DFT results

Crystal; Case; Method; Height gain of the AlBr after 23.26 fs [Å]; Height gain of the AlBr after 46.64 fs [Å]; Height gain of the AlBr after 73.91 fs [Å]; Height gain of the AlBr after 101.18 fs [Å]; Height gain of the AlBr after 140.14 fs [Å]; Height gain of the AlBr after 186.89 fs [Å]
surface obtained by adding 4.8 Br atoms per nm² to bare Al(111); recoil ejection of AlBr from the surface, single trajectory, E_recoil = 3.276 eV, whole-group kick of AlBr (shared ligands counted) outward along the surface normal, 7 Al-Al + 1 Br-Al anchoring bonds, Al depth 3.38 Å below the highest atom, 0.83 nm² cell at 0 K; r2SCAN molecular dynamics; 0.55; 1.05; 1.57; 2.02; 2.54; 3.02